DFT results

Within r2SCAN+rVV10, RuRh in P3m1 (remark: doubtful: it includes the strain energy of another functional's geometry) is found to have a ΔHf of 0.01 eV atom⁻¹. Within PBE+U, Ba₂GdRu₄Ge₁₆ in I4/mmm, No. 139 is found to have a ΔHf of -0.24 eV atom⁻¹. Within DFT (PBE), W₄S₅Se₃ in Cm, No. 8 (Cm ordering, 25% unlike pairs) (remark: doubtful: it includes the strain energy of another functional's geometry) is found to have a ΔHf of -0.73 eV atom⁻¹. AuCu₃Sn₄ in C2, No. 5 was studied in r2SCAN meta-GGA, where its ΔHf equals -0.03 eV atom⁻¹. tausonite (SrTiO₃) was studied in r2SCAN meta-GGA, where its ΔHf equals -3.50 eV atom⁻¹. As measured, it has a formation enthalpy of -400.9 kcal/mol (298 K). La₃Co₂ in R3̄, No. 148 was studied in r2SCAN meta-GGA, where its ΔHf equals 0.06 eV atom⁻¹. Within r2SCAN meta-GGA, BaAl₂ZrO₆ in R32, No. 155 is found to have a ΔHf of -3.15 eV atom⁻¹. Within SCAN, Pb2ZrSnO6 in P4mm (remark: doubtful: it includes the strain energy of another functional's geometry) is found to have a ΔHf of -2.21 eV atom⁻¹. In₄CN₃ in Pm3̄m, No. 221 was studied in DFT (PBEsol), where its ΔHf equals 0.48 eV atom⁻¹. Within WC, Ni₂GeSi in Pmm2, No. 25 (remark: doubtful: it includes the strain energy of another functional's geometry) is found to have a ΔHf of -0.28 eV atom⁻¹. TlPbI₃ in Pm3̄m, No. 221 was studied in DFT (PBEsol), where its ΔHf equals -0.63 eV atom⁻¹. WTaCo₆ in P6̄m2, No. 187 was studied in DFT (PBEsol) (remark: doubtful), where its ΔHf equals -0.21 eV atom⁻¹. NbMoN₂ in P6̄m2, No. 187 was studied in DFT (PBEsol), where its ΔHf equals -0.93 eV atom⁻¹. Mo4S4Se3Te in Pm was studied in DFT-LDA (remark: doubtful: it includes the strain energy of another functional's geometry), where its ΔHf equals -0.85 eV atom⁻¹. Within r2SCAN+D3(BJ), SnSbBr in P3m1 is found to have a ΔHf of -0.21 eV atom⁻¹. SbIn2Bi3 in P-6m2 was studied in DFT-LDA (remark: doubtful: it includes the strain energy of another functional's geometry), where its ΔHf equals 0.13 eV atom⁻¹. Within PBE+D3, Ca₅OS₄ in I4/mmm, No. 139 is found to have a ΔHf of -2.35 eV atom⁻¹. Within revPBE, La₂Ag₄MgIn in P4/mmm, No. 123 (remark: doubtful: it includes the strain energy of another functional's geometry) is found to have a ΔHf of -0.28 eV atom⁻¹. Within MACE-MPA-0 (machine-learned potential), Nb₂Pt₃Co₃ in P4̄m2, No. 115 is found to have a ΔHf of -0.38 eV atom⁻¹. SnBi₂Te₄ in I4̄m2, No. 119 was studied in DFT (PBE), where its ΔHf equals -0.11 eV atom⁻¹. In experiments on SnBi2Te4 (R-3m), the formation enthalpy is -170.5 kJ/mol (298 K, EMF). Within MACE-MPA-0 (machine-learned potential), Al₄SeS₃ in P3̄m1, No. 164 (P3̄m1 ordering, 17% unlike pairs) (remark: doubtful: it includes the strain energy of another functional's geometry) is found to have a ΔHf of -0.79 eV atom⁻¹. In₅GaBi₆ in P4̄m2, No. 115 was studied in PBE+D3(BJ) (remark: doubtful: it includes the strain energy of another functional's geometry), where its ΔHf equals -0.01 eV atom⁻¹. Within DFT (PBE), CrCo₂BSb in Cmcm, No. 63 is found to have a ΔHf of 0.08 eV atom⁻¹. Pb₂In₂O₅ in Ima2, No. 46 was studied in PBEsol+D3(BJ), where its ΔHf equals -1.36 eV atom⁻¹.